DFT results

Task: estimate the HSE result for a complex of a substitutional Mg impurity at the Hf site and Cu at an interstitial site in monoclinic hafnium oxide (space group P21/c) (charge +2, spin 1/2, about C1 symmetry, nucleus: Hf with 7 O at 2.06 to 2.18 Å, 2.17 Å from the atom with the most spin) (remark: hardly checked against measurements for such a metal; the isotropic part lacks core polarization).
Answer: A_iso(¹⁷⁷Hf) -17.4 MHz and dipolar ¹⁷⁷Hf hyperfine coupling constant T (A∥ = a_iso + 2T) -0.74 MHz